DFT results

reaction Mo(PhEt)2* + O* → Mo(cyclo[C(CHCH3)CHCHCHCHCH])(PhEt)* + OH* on Mo(111), PhEt: ethylbenzene | rev-vdW-DF2 (remark: this method puts whole depositions too far uphill; an adsorbate's ring lies on the surface, and has nearly left its metal) | ΔE of reaction with adsorbates at infinite separation -2.72 eV
S-substituted In2O3 (Ia-3, 2.08% of O atoms replaced, dopant density 9.5×10²⁰ cm⁻³), neutral dopants in a periodic supercell, undoped r2SCAN lattice parameters, without SOC | TASK on r2SCAN geometries (remark: not checked against measurements) | folding-corrected conduction band slope dE/dk relative to the undoped band's, at the energy one electron per dopant would fill up to 1 | spectral weight of the unfolded conduction band at the hypothetical EF for n = N_dopant 97 % | proportion of conduction-band wavefunction weight on S sites at EF assuming one electron per dopant 1.2 % | site-projected conduction-band weight (replaced atom, before doping, at the level reached with one electron per dopant) 0.9 %